{"formula": "SrCaF4", "sg": "P4/mmm", "xc": "r2SCAN", "energy of formation [eV/atom]": -4.2}
{"formula": "C3 Hf4 In2 Sb2", "sg": "No. 164", "xc": "r2SCAN+rVV10", "energy of formation [eV/atom]": -0.7}